{"formula": "V-substituted 2H-WS₂ (P63/mmc, 12.5% of the W sublattice, 2.3×10²¹ dopants/cm³)", "case": "bulk layered crystal, periodic array of neutral dopants, at the undoped r2SCAN+rVV10 lattice, no spin-orbit coupling", "xc": "LAK on r2SCAN+rVV10 geometries", "remark": "not checked against measurements", "mean energy of the lowest V d level in the valence band (above the valence band edge) [eV]": -1.21, "bottom of the lowest V d level in the valence band (above the valence band edge) [eV]": -1.42, "top of the lowest V d level in the valence band (above the valence band edge) [eV]": -1.03, "filling of the lowest V d level in the valence band [%]": 100, "share on V of the lowest V d level in the valence band [%]": 32}